Simulation summary

- amorphous HfO$_2$ with 6.7×10¹⁴ OH/cm², reaction O-H* + Si3H8 → O-SiH2(SiH3)* + SiH4, in-plane cell area 1.19 nm²: ωB97M-V//r2SCAN+rVV10 (remark: r2SCAN+rVV10 missed its lab check on barriers; one patch of a glass that a learned potential made) surface reaction barrier starting from the adsorbed state 1.20 eV, transition-state level, with the zero of energy at the separated reactants 0.32 eV